DFT results

(110)-oriented tetragonal Ag4Cu surface [P4/mmm], 6.1 Å thick film by EAM (force field) => specific surface energy 0.97 J m⁻²
(001)-oriented orthorhombic MgLa2 surface [Cmcm], 11.4 Å thick film by r2SCAN+SOC (remark: doubtful: it includes the strain energy of another functional's geometry) => specific surface energy 0.79 J m⁻²
(100)-oriented orthorhombic LaZn4 surface [Cmcm], 12.5 Å thick film by r2SCAN+SOC (remark: doubtful: it includes the strain energy of another functional's geometry) => specific surface energy 1.12 J m⁻²
CdZnO2 [Pna21], (100) surface, 14.7 Å film by optPBE-vdW (remark: doubtful: it includes the strain energy of another functional's geometry) => specific surface energy 0.99 J m⁻²
(010)-oriented monoclinic Fe3CoNi6 surface [P21/m], 8.0 Å thick film by MEAM (force field) => specific surface energy 1.89 J m⁻²
(100)-oriented tetragonal Ni3Si surface [I4/mmm], 8.7 Å thick film by DFT (r2SCAN) => specific surface energy 2.39 J m⁻²
(110)-oriented tetragonal Mn3Fe3Ni4 surface [P4/mmm], 6.9 Å thick film by hybrid DFT (HSE06) (remark: doubtful: it includes the strain energy of another functional's geometry) => specific surface energy 1.15 J m⁻²
(110)-oriented tetragonal MgCdSSe surface [P4/mmm], 10.9 Å thick film by PET-OMAD-S (machine-learned potential) => specific surface energy 0.26 J m⁻²
(11-20)-oriented rhombohedral Mo2GaC surface [R3m], 6.0 Å thick film by HSE12 (remark: doubtful: it includes the strain energy of another functional's geometry) => specific surface energy 2.57 J m⁻²
(001)-oriented orthorhombic Ti2ZnN surface [Cmcm], 6.2 Å thick film by PET-OMat-S (machine-learned potential) => specific surface energy 1.66 J m⁻²
(001)-oriented orthorhombic InRhO3 surface [Pnma], 10.5 Å thick film by DFT (r2SCAN) => specific surface energy 1.65 J m⁻²
(101)-oriented tetragonal Ti5Rh4Pd surface [P4/mmm], 11.5 Å thick film by DFT (LDA) (remark: doubtful: it includes the strain energy of another functional's geometry) => specific surface energy 2.59 J m⁻²